clean nickel (111) surface, ordered monolayer of the alkyne C8H6 (R-C≡CH → RCC* + ½ H2, R = phenyl), coverage 4.81 molecules nm⁻², 2 per surface cell | rev-vdW-DF2 (remark: not checked against measurements; uncertain by about 0.2 μB) | ΔM$_{spin}$ of the FM slab upon adsorption: -1.4 μB per molecule